DFT results

formula; space group; theory; result
trigonal Zr4CBi2N; No. 164; DFT-r2SCAN; "unscreened plasma energy of the conduction electrons 4.66 eV; minimum unscreened plasma energy over polarizations 3.40 eV; first (lowest) plasmon energy 16.95 eV; −ε_1/ε_2 at 633 nm 0.15; solar absorptance α_s (opaque) 42 %; fraction of daylight transmitted by a 10-nm-thick film 31 %"
RbNa2SbS4; I-42m; r2SCAN+rVV10; "V_zz at the S nucleus 19.4 ×10²¹ V/m²; electric field gradient asymmetry η at the sulfur nucleus 0.03; modulus of the sulfur nuclear quadrupole coupling e²Qq/h 32.5 MHz; highest nuclear quadrupole resonance frequency of sulfur 16.2 MHz"
triclinic C6H4CuN5; No. 2; r2SCAN+rVV10; "B/G 2.09; longitudinal acoustic velocity 4.26 km/s; transverse sound velocity 2.30 km/s; mean sound speed 2.57 km/s; Debye temperature (Θ_D) 356 K; κ_L,min 1.1 W m⁻¹ K⁻¹"
CePd5Al2; I4/mmm; DFT-r2SCAN; magnetic moment at the Ce site 0.80 μ_B